DFT results

Compound  Space group  Functional  Volume [Å³ per atom]
TaNbO3F3  Cc  r²SCAN  15.6